Simulation summary

According to HSE06 hybrid DFT, Sc on Al's site next to a vacancy of N in wurtzite AlN (P63mc) (charge 0, spin 1/2, about Cs symmetry, nucleus: Al with 4 N at 1.86 to 1.90 Å, 3.26 Å from the atom with the most spin, mean of 2 alike) has a net spin on the atom (in its Voronoi cell) of 0.002 electrons, a net s spin on the atom (in its PAW sphere) of 0.001 electrons and a net p spin on the atom (in its PAW sphere) of 0.001 electrons. According to r2SCAN on HSE06 geometries, a nearest-neighbor P$_\text{Si}$–F$_\text{O}$ pair in zircon-type ZrSiO$_4$ (charge +1, spin 1/2, about Cs symmetry, nucleus: F with 2 Zr at 2.09 to 2.23 Å and 1 O at 2.40 Å, part of the defect, 2.65 Å from the atom with the most spin) (remark: this charge is never the stable one) has a net spin on the atom (in its Voronoi cell) of 0.001 electrons. At the r2SCAN with half a core hole level, an O atom (neighbours Ga at 1.88 Å (which has 5 O), Zn at 1.93 Å (4 O), In at 2.13 Å (5 O); 1.88 Å from the defect) at an O vacancy (charge +2; the missing O was bonded to 2 In and 1 Zn; nearest metals Zn at 2.2 Å, In at 2.3 Å, In at 2.9 Å, Ga at 3.0 Å and In at 3.6 Å) in amorphous 10:1:1 indium-gallium-zinc oxide (remark: such values missed their lab check; a learned potential made the glass) shows a shift of the onset of the O K-edge absorption (relative to the same atom without the defect) of 0.10 eV and a shift of the centroid of the O K-edge absorption (relative to the same atom without the defect) of 0.30 eV. According to r2SCAN meta-GGA, an O atom (bonded to 4 Zn at 1.91 to 2.03 Å) in non-crystalline Ga-Zn oxide of metal composition Ga:Zn = 1:2 (undefected host, quenched structure no. 7) (remark: such values missed their lab check; a learned potential made the glass) has a quadrupole coupling C_Q of ¹⁷O of -2.35 MHz and a field-gradient asymmetry η of 0.68. According to r2SCAN meta-GGA, Al$_3$Nb (I4/mmm) (D022 structure, uniaxial tension along [100] at a constant hydrostatic pressure of 8 GPa, all other stress components relaxed, stress and strain measured from the hydrostatic state) has a strain enthalpy (at 1% tensile strain) of 1.2 meV/atom, a strain enthalpy (at 2.5% tensile strain) of 7.2 meV/atom, a strain enthalpy (at 5% tensile strain) of 28.2 meV/atom, a strain enthalpy (at 7.5% tensile strain) of 61.9 meV/atom, a strain enthalpy (at 10% tensile strain) of 106.8 meV/atom and a strain enthalpy (at 12.5% tensile strain) of 160.9 meV/atom. According to LC-ωPBE-D3(BJ)/SMD//B3LYP-D4, the aqueous oxidation of the Si-Si bond of SiH(OH)-SiH2 in the ring SiH(OH)(SiH2)5 (a cluster model of amorphous silicon) by peracetic acid (3 further explicit waters, etchant at 1 mol/L, multistep oxidation) (remark: this method missed its lab check; in ωB97M-V/SMD it lies below a neighboring minimum, so is no barrier from that side) has a Gibbs energy of the first transition state relative to the separated reactants (Si-O forms and 2 H transfers, 25 °C) of 62.9 kJ/mol. According to DD-r2SCAN, Mn on Al's site in rhombohedral LaAlO3 (R-3c) (in its lowest form at each charge) (remark: rough, as the host's stress is far from linear; the supercell may bias an open shell's anisotropy; not checked against measurements) has a lowest principal value of the elastic dipole (positive if it expands the crystal) (charge +1, Fermi level at the valence band top) of 0.9 eV, a middle principal value of the elastic dipole (positive if it expands the crystal) (charge +1, Fermi level at the valence band top) of 1.3 eV and a highest principal value of the elastic dipole (positive if it expands the crystal) (charge +1, Fermi level at the valence band top) of 1.3 eV. According to transition-state theory on HSE06-D3(BJ)//r2SCAN+rVV10, the reaction O-WCl4* + H2S → O-WCl3(SH)* + HCl (co-reactant's ligand exchange; following O-H* + WCl5 → O-WCl4* + HCl; the grafted W is bonded to one O and one OH of the surface) on α-cristobalite SiO$_2$(101) with single silanols (one OH per surface Si) at 4.9 per nm² (1.63 nm² surface cell) (remark: r2SCAN+rVV10 missed its lab check on barriers; the products lie above the transition state; the saddle may be that of another motion) has a log10 of the rate of crossing the barrier in s⁻¹ (from the gas at 1 Torr, per free site, 200 °C) of 4.2, a log10 of the rate of crossing the barrier in s⁻¹ (from the gas at 1 Torr, per free site, 300 °C) of 3.9, a log10 of the rate of crossing the barrier in s⁻¹ (from the gas at 1 Torr, per free site, 400 °C) of 3.8, a log10 of the rate constant of crossing the barrier in s⁻¹ (from the adsorbed state, 100 °C) of 3.1, a log10 of the rate constant of crossing the barrier in s⁻¹ (from the adsorbed state, 200 °C) of 5.2 and a log10 of the rate constant of crossing the barrier in s⁻¹ (from the adsorbed state, 300 °C) of 6.6. At the HSE06-D3(BJ) on r2SCAN+rVV10 geometries level, one hydrogen atom on suspended monolayer 1H-MoS$_2$ with a single top-side sulfur vacancy (site reached on approach from above) shows a net spin moment of 1 μB and a theoretical gap between the filled and empty levels at Γ (in a periodic sheet of 80 atoms) of 0.99 eV. At the HSE06 hybrid DFT level, Hf on Ga's site next to Li on Ga's site in β-Ga2O3 (C2/m) (charge +1, spin 1, on the Ga site with 4 O at a mean 1.84 Å and the Ga site with 6 O at a mean 2.00 Å, about C1 symmetry, nucleus: Ga with 6 O at 1.92 to 2.09 Å, 2.02 Å from the atom with the most spin) shows a quadrupole coupling eQVzz/h of ⁶⁹Ga of 13.0 MHz, a field-gradient asymmetry η of 0.43, a net spin on the atom (in its Voronoi cell) of -0.007 electrons, a net s spin on the atom (in its PAW sphere) of -0.004 electrons and a net p spin on the atom (in its PAW sphere) of -0.007 electrons. At the GGA-PBEsol level, the Σ9 (221)[1$\bar{1}$0] symmetric tilt grain boundary in fcc Ag (0 K tensile test along the boundary normal without Poisson contraction, 80-site bicrystal, smallest width 5.8 Å, boundary separation 14 Å, cutoff energy 450 eV, strain referenced to the pristine bicrystal length, tensile positive) (remark: not fully relaxed; a rearranged structure's, as it has already given way in part) shows a normal stress (at 18% strain) of 6.3 GPa. According to r2SCAN meta-GGA, a Zn atom (bonded to 4 O; 2.50 Å from the defect) at interstitial H (charge +1; as a hydroxyl; nearest metals In at 2.5 Å, Zn at 2.5 Å, Zn at 2.6 Å, Zn at 2.8 Å and Zn at 2.8 Å) in non-crystalline In-Zn oxide of metal composition In:Zn = 1:5 (remark: such values missed their lab check; a learned potential made the glass; includes a lasting rearrangement of the glass; the sign means little, as η is near 1) has a quadrupole coupling C_Q of ⁶⁷Zn of -24.5 MHz and a field-gradient asymmetry η of 0.97. According to r2SCAN+rVV10, Hf$_{0.5}$Zr$_{0.5}$O$_2$ (polar orthorhombic, No. 29) doped with Zn and W on 6.25% and 6.25% of the cation sites respectively (mechanically free, single Hf$_{14}$Zr$_{14}$Zn$_2$W$_2$O$_{64}$ SQS, monodomain, long axis as 1, polarization as 3, sign of P taken from the fluorite reference) has a clamped-ion piezoelectric constant e33 of 0.63 C/m², an internal-strain part of the piezoelectric constant e33 of -2.21 C/m² and a clamped-ion elastic constant C33 of 438 GPa. At the harmonic transition-state theory on r2SCAN+rVV10//rev-vdW-DF2 level, Si$_2$H$_6$* + Br* → SiH$_3$SiH$_2$* + HBr* on Si-terminated tetragonal MoSi$_2$(112) at a precoverage of 6.5 Br/nm² (surface cell area 1.24 nm²) (remark: the same calculation in rev-vdW-DF2 missed its lab check on clean surfaces' barriers; the surface itself rearranges; the layer has a lower arrangement that the search missed; the barrier may be too high, as the path starts above the reactants' lowest state; the layer rearranges into a higher form than its reference, and a lower one may exist) shows a log10 of the forward rate constant in s⁻¹ (200 °C, per site at unit coverages) of -9.5, a log10 of the forward rate constant in s⁻¹ (300 °C, per site at unit coverages) of -5.8 and a log10 of the forward rate constant in s⁻¹ (400 °C, per site at unit coverages) of -3.1. According to r2SCAN meta-GGA, V_SiH_2 near the interface of amorphous SiO$_2$ on amorphous InGaZnO$_4$ (a-SiO$_2$ side of interface 1, d = 1.8 Å) (remark: one site in one model; includes a wider rearrangement of the stack; the same calculation in HSE06 missed its lab check) has a transition level above valence band of amorphous InGaZnO4 (+2/0) of 0.53 eV. At the ωB97X-D3(BJ) level, the transition state of the gas-phase ligand exchange Ni(CH2CHCH2)Cp + SiCl4 → NiCpCl + SiCl3CH2CHCH2 (reaction path with spin multiplicity 1) shows a Ni-C distance (breaking bond) of 2.11 Å, a Ni-C Mayer bond order (breaking bond) of 0.46, a Si-Cl distance (breaking bond) of 3.07 Å, a Si-Cl Mayer bond order (breaking bond) of 0.08, a Ni-Cl distance (forming bond) of 2.16 Å and a Ni-Cl Mayer bond order (forming bond) of 0.89.